According to r²SCAN, of the electrons alone, at long wavelengths, TlRaLaF6 (space group I4mm) has a refractive index of 1.606 and a linear birefringence of 0.018.

At the r²SCAN, of the electrons alone, at long wavelengths level, Ba2MgF6 (space group Fm-3m) shows a refractive index of 1.550 and a linear birefringence of 0.000.

At the r²SCAN, of the electrons alone, at long wavelengths level, Rb4WRe2O12 (space group C2) shows a refractive index of 1.558 and a linear birefringence of 0.005.

According to r²SCAN, of the electrons alone, at long wavelengths, La2ZnO4 (space group Cmce) has a refractive index of 2.169 and a linear birefringence of 0.128.